* Cs2NaRhCl6 (space group Fm-3m): DFT-r2SCAN directionally averaged hole effective mass (harmonic mean) 3.435 m₀
* rhombohedral Pb<sub>2</sub>Ge<sub>2</sub>STe<sub>3</sub> (space group R3m, rhombohedral): DFT-HSE06 calculated bandgap 1.03 eV
* Sb2Se2Te (space group R-3m): r2SCANh calculated bandgap 0.66 eV
* rhombohedral SrSnF<sub>6</sub> (space group R-3, rhombohedral): SG4 effective mass of electrons 0.77 m₀